| compound | space group | functional | result |
|---|---|---|---|
| NiY₂Ge | No. 38 | PET-OMat-S (machine-learned potential) | average volume per atom 21.7 Å^3/atom |
| GaZnNiSr | No. 160 | DFT (r2SCAN) | density ρ 5.527 g/cc; avg. NN distance r_NN 2.609 Å; unit-cell parameter a 4.221 Å; cell parameter along the c axis 16.44 Å; mean bond length between the Ni site and its 6 nearest neighbours 2.486 Å |